the bimolecular oxidative-addition reaction between Pt(CH3)2(CO)2(g) and HI(g) producing PtH(CH3)2I(CO)2(g) was studied in PBE0-D3(BJ)//ωB97X-D3(BJ) (remark: the same calculation in ωB97M-V missed its lab check on activation energies), where its singlet TS enthalpy relative to isolated reactants (T = 298 K) equals 66.1 kJ mol⁻¹.

Within r²SCAN-D4//ωB97X-D3(BJ), the gas-phase abstraction reaction between Sn(N(CH3)2)4 and CH3 producing Sn(CH3NCH2)(N(CH3)2)3 plus CH4 (remark: the same calculation in ωB97M-V missed its lab check on activation energies) is found to have an enthalpy of activation at 298 K (doublet pathway, from separated reactants) of 12.5 kJ mol⁻¹.

the protolytic elimination of HCl from VCl4 + H2O2 to form V(OOH)Cl3 in the gas phase was studied in ωB97M-V//ωB97X-D3(BJ) (remark: this method missed its lab check on activation energies), where its enthalpy of activation at 298 K (doublet pathway, from separated reactants) equals 19.7 kJ mol⁻¹.

the gas-phase abstraction Pt(CH3)2(cod) + O → Pt(cyclo[CH2CH2CHCHCH2CHCHCH])(CH3)2 + OH (cod: 1,5-cyclooctadiene) was studied in r²SCAN-D4//ωB97X-D3(BJ) (remark: the same calculation in ωB97M-V missed its lab check on activation energies), where its 298 K activation enthalpy for the triplet channel measured from the separated-reactant asymptote equals -84.2 kJ mol⁻¹.